harmonic transition-state theory on optB88-vdW//rev-vdW-DF2 predicts that C2H2_ad → 2 CH_ad on Al/Ni-terminated NiAl(110) (remark: the same calculation in rev-vdW-DF2 missed its lab check on barriers) has a log10 k_fwd (s⁻¹) at 200 °C of -1.8, a log10 k_fwd (s⁻¹) at 300 °C of 0.8, a log10 k_fwd (s⁻¹) at 400 °C of 2.7, a log10 k_b (s⁻¹ per site, unit coverages) at 300 °C of 4.5 and a reactive sticking coefficient at 300 °C (log10) of 0.0.

harmonic transition-state theory on optB88-vdW//rev-vdW-DF2 gives the reaction AlCpI* → Al(Cp)* + I* on Al/Co-terminated CoAl(110) (remark: the same calculation in rev-vdW-DF2 missed its lab check on barriers; close to its periodic image, so may depend on the cell's size; an earlier saddle may be higher) a log10 k_fwd (s⁻¹) at 200 °C of 8.4, a log10 k_fwd (s⁻¹) at 300 °C of 9.0, a log10 k_fwd (s⁻¹) at 400 °C of 9.5 and a log10 k_b (s⁻¹ per site, unit coverages) at 300 °C of 4.2.

harmonic transition-state theory on rev-vdW-DF2 predicts that the elementary step CH3C(CH2)C(C)CH2* + O* → CH2C(C)C(CH2)CH2* + OH* on Ru(10-15) (remark: this method missed its lab check on barriers; the barrier may be too low, as DFT didn't follow the whole path) has a log10 of the forward rate constant in s⁻¹ at 200 °C, per site at unit coverages of -3.8, a log10 of the forward rate constant in s⁻¹ at 300 °C, per site at unit coverages of -0.9, a log10 of the forward rate constant in s⁻¹ at 400 °C, per site at unit coverages of 1.1 and a log10 k_b (s⁻¹ per site, unit coverages) at 300 °C of 1.9.

harmonic transition-state theory on rev-vdW-DF2 gives the reaction Cu(cyclo[CCH2CH2CHCHCH2CH2CH])* → Cu* + cyclo[CCH2CH2CHCHCH2CH2CH]* on Al-terminated θ-CuAl2(001) (remark: this method missed its lab check on barriers; the surface itself rearranges; the saddle has no imaginary mode on a rigid slab) a log10 k_fwd (s⁻¹) at 200 °C of 8.4, a log10 k_fwd (s⁻¹) at 300 °C of 9.2, a log10 k_fwd (s⁻¹) at 400 °C of 9.8 and a log10 k_b (s⁻¹ per site, unit coverages) at 300 °C of 8.6.

harmonic transition-state theory on RPBE//rev-vdW-DF2 gives the bond scission of adsorbed SiI(CH3)3 that gives Si(CH3)3* and I* on copper (111) (remark: the reactant is unbound in this method, so this means little) a log10 k_fwd (s⁻¹) at 200 °C of 1.8, a log10 k_fwd (s⁻¹) at 300 °C of 3.6 and a log10 k_fwd (s⁻¹) at 400 °C of 4.9.

harmonic transition-state theory on RPBE//rev-vdW-DF2 predicts that the conversion of surface-bound N(CH3)2 and HCOOH into surface-bound HN(CH3)2 and HCOO on Mo(111) has a log10 of the forward rate constant in s⁻¹ at 200 °C, per site at unit coverages of 10.8, a log10 of the forward rate constant in s⁻¹ at 300 °C, per site at unit coverages of 11.1, a log10 of the forward rate constant in s⁻¹ at 400 °C, per site at unit coverages of 11.2 and a log10 k_b (s⁻¹ per site, unit coverages) at 300 °C of 4.1.

harmonic transition-state theory on r²SCAN+rVV10//rev-vdW-DF2 gives Al(CH3)2Br(a) → Al(CH3)Br(a) + CH3(a), Al3Sc(111), Al/Sc termination (remark: the same calculation in rev-vdW-DF2 missed its lab check on barriers) a log10 k_fwd (s⁻¹) at 200 °C of 8.3, a log10 k_fwd (s⁻¹) at 300 °C of 9.0, a log10 k_fwd (s⁻¹) at 400 °C of 9.4, a log10 k_b (s⁻¹ per site, unit coverages) at 300 °C of 7.2 and a reactive sticking coefficient at 300 °C (log10) of 0.0.

harmonic transition-state theory on optB88-vdW//rev-vdW-DF2 gives the dissociation of SiCl2N(C(CH3)(NCH(CH3)2))(CH(CH3)2)* into iPr-amd* and SiCl2* on Si-terminated NiSi2(111) (iPr-amd: N,N'-diisopropylacetamidinate) (remark: the same calculation in rev-vdW-DF2 missed its lab check on barriers) a log10 k_fwd (s⁻¹) at 200 °C of 3.5, a log10 k_fwd (s⁻¹) at 300 °C of 5.1, a log10 k_fwd (s⁻¹) at 400 °C of 6.3 and a log10 k_b (s⁻¹ per site, unit coverages) at 300 °C of 4.0.

harmonic transition-state theory on optB88-vdW//rev-vdW-DF2 predicts that the reaction Ti(N(CH3)2)(Cp)* → Ti(Cp)* + N(CH3)2* on Si-terminated C49-TiSi2(021) (axes a < c < b) (remark: the same calculation in rev-vdW-DF2 missed its lab check on barriers; no saddle was found on the path) has a log10 k_fwd (s⁻¹) at 200 °C of 12.2, a log10 k_fwd (s⁻¹) at 300 °C of 12.5, a log10 k_fwd (s⁻¹) at 400 °C of 12.8 and a log10 k_b (s⁻¹ per site, unit coverages) at 300 °C of 5.2.

harmonic transition-state theory on optB88-vdW//rev-vdW-DF2 predicts that the reaction Al(N(CH3)2)2(Cp)* → Al(N(CH3)2)(Cp)* + N(CH3)2* on Al-terminated Al3Ta(110) (remark: the same calculation in rev-vdW-DF2 missed its lab check on barriers) has a log10 k_fwd (s⁻¹) at 200 °C of 7.1, a log10 k_fwd (s⁻¹) at 300 °C of 8.2, a log10 k_fwd (s⁻¹) at 400 °C of 8.9, a log10 k_b (s⁻¹ per site, unit coverages) at 300 °C of 6.7 and a reactive sticking coefficient at 300 °C (log10) of 0.0.

harmonic transition-state theory on optB88-vdW//rev-vdW-DF2 predicts that the bond scission of adsorbed HN(CH3)2 that gives N(CH3)2* and H* on rhodium (111) (remark: the same calculation in rev-vdW-DF2 missed its lab check on barriers) has a log10 k_fwd (s⁻¹) at 200 °C of 2.7, a log10 k_fwd (s⁻¹) at 300 °C of 4.6, a log10 k_fwd (s⁻¹) at 400 °C of 6.0, a log10 k_b (s⁻¹ per site, unit coverages) at 300 °C of 5.2 and a reactive sticking coefficient at 300 °C (log10) of -0.6.

harmonic transition-state theory on r²SCAN+rVV10//rev-vdW-DF2 predicts that acac_ad + H2O_ad → Hacac_ad + OH_ad on the (111) surface of Ir (Hacac: acetylacetone (enol), acac: acetylacetonate) (remark: the same calculation in rev-vdW-DF2 missed its lab check on barriers) has a log10 of the forward rate constant in s⁻¹ at 200 °C, per site at unit coverages of 8.5, a log10 of the forward rate constant in s⁻¹ at 300 °C, per site at unit coverages of 9.1 and a log10 of the forward rate constant in s⁻¹ at 400 °C, per site at unit coverages of 9.5.

harmonic transition-state theory on r²SCAN+rVV10//rev-vdW-DF2 gives the reaction Si(CH3)2(OC(CH3)(CHC(CH3)(O)))* → acac* + Si(CH3)2* on Ni(111) (acac: acetylacetonate) (remark: the same calculation in rev-vdW-DF2 missed its lab check on barriers) a log10 k_fwd (s⁻¹) at 200 °C of 7.5, a log10 k_fwd (s⁻¹) at 300 °C of 8.5, a log10 k_fwd (s⁻¹) at 400 °C of 9.2 and a log10 k_b (s⁻¹ per site, unit coverages) at 300 °C of 9.2.

harmonic transition-state theory on r²SCAN+rVV10//rev-vdW-DF2 gives the reaction Mo((CH3)3CN)2(CH3NCH2)(N(CH3)2)* → Mo((CH3)3CN)2(N(CH3)2)* + CH3NCH2* on Si-terminated hexagonal MoSi2(10-11) (remark: the same calculation in rev-vdW-DF2 missed its lab check on barriers; only an estimate, as no saddle converged) a log10 k_fwd (s⁻¹) at 200 °C of 4.5, a log10 k_fwd (s⁻¹) at 300 °C of 6.0, a log10 k_fwd (s⁻¹) at 400 °C of 7.1 and a log10 k_b (s⁻¹ per site, unit coverages) at 300 °C of -6.8.

harmonic transition-state theory on r²SCAN+rVV10//rev-vdW-DF2 predicts that CH3NH* → CH2NH* + H* on the Mo/N-terminated β-Mo2N(001) surface (remark: the same calculation in rev-vdW-DF2 missed its lab check on barriers) has a log10 k_fwd (s⁻¹) at 200 °C of 6.1, a log10 k_fwd (s⁻¹) at 300 °C of 7.1, a log10 k_fwd (s⁻¹) at 400 °C of 7.9 and a log10 k_b (s⁻¹ per site, unit coverages) at 300 °C of 2.5.

harmonic transition-state theory on rev-vdW-DF2 predicts that the reaction MoH2Cp2* + H* → MoHCp2* + H2* on Si-terminated Mo3Si(110) (remark: this method missed its lab check on barriers) has a log10 of the forward rate constant in s⁻¹ at 200 °C, per site at unit coverages of 11.3, a log10 of the forward rate constant in s⁻¹ at 300 °C, per site at unit coverages of 11.7, a log10 of the forward rate constant in s⁻¹ at 400 °C, per site at unit coverages of 12.0 and a log10 k_b (s⁻¹ per site, unit coverages) at 300 °C of 9.4.